First-principles data

Formula; Space group; System; Functional; Remark; net magnetic moment μ [μ_B/atom]; lab value
WReSe4; #187; -; DFT (PBE); -; 0.1; -
filled skutterudite NaFe4Sb12; -; -; r2SCAN+rVV10; -; 0.2; -
CuAu-I-type MnPt; -; -; PBE+rVV10L; -; 0.0; -
Ni2MnGa; Fm-3m; +4.5% biaxial strain in the (111) plane, other dimensions held; DFT (PBEsol); -; 1.0; unstrained Ni2MnGa (Fm-3m): saturation moment per atom 1.04 μB
Ba2RuSnO6; #225; -; WC; -; 0.2; -
Sb2TiAlO6; #25; -; revTPSS; -; 0.1; -
SmMn2Si2; #139; -1% biaxial strain in the (001) plane; DFT (LDA); -; 1.7; -
Mn2ZnS3; #71; +1.5% uniaxial strain along [001]; HSEsol; not the ground state; 1.7; -
TiVS4; P-3m1; -; DFT (r2SCAN); -; 0.2; -
Mn3GeC; #221; -; LDA (VWN); -; 0.6; -
Cu2NiF5; #15; -; PBE+U; -; 0.4; -
Fe2CoMn; P4/mmm; -; DFT (PBEsol); -; 1.9; -
GdCoNi4; #65; +1.5% uniaxial strain along [100]; WC; -; 1.6; -
Na14Co2O9; #147; -; PBE+U; -; 0.2; -
VZrSe4; -; isolated sheet; DFT (PBEsol); -; 0.2; -
RhCo; #166; -1% uniaxial strain along [1-100]; DFT (PBEsol); -; 1.0; -
VSnS4; C2/m; +2.4% uniaxial strain along [001], other dimensions held; DFT (LDA); -; 0.0; -
LiMnNbO4; P4322; -; PBE+U; -; 0.0; -
Mn2PtZn; #99; -; DFT (PBE); not the ground state; 1.7; -
CoNiIn2; #123; -2.4% biaxial strain in the (001) plane; DFT (PBEsol); -; 0.1; -
ZrMoMn2Ru4; #166; +1.5% biaxial strain in the (0001) plane; DFT (PBEsol); -; 1.0; -
AuVO2; #166; -; DFT (r2SCAN); -; 0.3; -
CoNi2; #164; +6.75% shear strain between [1-100] and [0001]; DFT (r2SCAN); -; 1.1; -
Li8MnZnSi3; #161; -; DFT (PBE); -; 0.0; -